crystal  case  theory  remark  result
α-cristobalite SiO2(101) with 4.9 single silanols per nm²  band of the Si-O stretch of OH bonded to Hf and Si (mixed with the motion of the slab's own bonds; bend of OH bonded to Si; 2 modes per cell) at the reacting site after the step O-HfCl3* + N2H4 → O-HfCl2(NHNH2)* + HCl (earlier: HfCl4 binds at O-H and loses Cl as HCl), 1.6 nm² cell  GGA-PBEsol  another conformer than in r2SCAN+rVV10; the product may have lower forms  mean length of the stretching bonds 1.679 Å
amine-functionalized monoclinic HfO₂(001) bearing 3.8 bridging NH₂ and 3.8 bridging OH groups per square nanometer  surface Hf atom (bonded to 5 O and N, and to F of the adsorbate; 1.1 Å below the adsorbate-free surface's top heavy atom) beside reacted XeF2 (split into Xe (with no bond to the surface) and 2 × F (on Hf)), adsorbed at an areal density of 0.95/nm²  r²SCAN ΔSCF on r²SCAN+rVV10 geometries  its lab check passed, but had no case like this; the surface is metastable, as it has a lower form; other products may be lower; less sure for a transition metal in a compound  core-level Hf 4f7/2 binding-energy shift (relative to the substrate's own line) -0.17 eV; initial-state part of the Hf 4f7/2 shift (relative to the substrate's own line) -0.42 eV; final-state (screening) part of the Hf 4f7/2 shift (relative to the substrate's own line) 0.25 eV